We ran SevenNet-l3i5 (machine-learned potential) on Ti<sub>3</sub>TaC<sub>2</sub>N<sub>2</sub> (R-3m) and found that its C44 is 178.0 GPa, its ν<sub>VRH</sub> is 0.278, its polycrystalline longitudinal elastic wave velocity v<sub>l</sub> is 8.286 km/s, its polycrystalline shear wave velocity is 4.597 km/s and its Debye temperature (elastic) is 703.3 K.
When HfNb<sub>2</sub>AlC<sub>2</sub> (P6<sub>3</sub>/mmc) is calculated with hybrid DFT (HSE06), the C33 is 349.2 GPa, the C44 is 160.4 GPa and the ν<sub>VRH</sub> is 0.211.